First-principles data

When Cd(Ag) in hexagonal Ag₂O (1 of 18 replaced) is calculated with LDA, the density of electronic states g(E) within roughly 0.4 eV on either side of the Fermi level is 0.517 states/eV per atom.
When N(O) in alpha-SnO (P4/nmm) (25% N-doped, under +1.2% (001) epitaxial strain) is calculated with PBE+D3(BJ), the density of electronic states g(E) within roughly 0.4 eV on either side of the Fermi level is 0.207 states/eV per atom.
When a neutral Ta vacancy in TaWSi4 (Cmmm) (36-atom cell) is calculated with r²SCAN, the density of electronic states g(E) within roughly 0.4 eV on either side of the Fermi level is 0.267 states/eV per atom.
When neutral Mg(Pb) in intermetallic Mg₂Pb (P3̄m1) (27-atom supercell) is calculated with LAK, the density of electronic states g(E) within roughly 0.4 eV on either side of the Fermi level is 0.382 states/eV per atom.
When Au(Pd) in orthorhombic PdSi (1 of 16 replaced) is calculated with GGA-PBEsol, the density of electronic states g(E) within roughly 0.4 eV on either side of the Fermi level is 0.286 states/eV per atom.
When neutral V(Sr) in SrCu₂Sb₂ (strontium copper antimonide) (P4/nmm) (30-atom supercell) is calculated with GGA-PBEsol, the density of electronic states g(E) within roughly 0.4 eV on either side of the Fermi level is 0.335 states/eV per atom.
We ran GGA-PBEsol on GeSi4C4Sn (P3m1) and found that its density of electronic states g(E) within roughly 0.4 eV on either side of the Fermi level is 0.179 states/eV per atom.
When Cd(Al) in intermetallic CoCuAl₂ (P4/mmm) (1 of 16 replaced) is calculated with GGA-PBEsol (remark: doubtful: the cells may be in different spin or electronic states, so their differences needn't come from the stated change), the density of electronic states g(E) within roughly 0.4 eV on either side of the Fermi level is 0.416 states/eV per atom, the electron spin polarization in an energy window around E_F is 1.26 %, the total magnetic moment per cell is 2.934 μ_B and the largest atomic spin magnetic moment is 0.428 μ_B.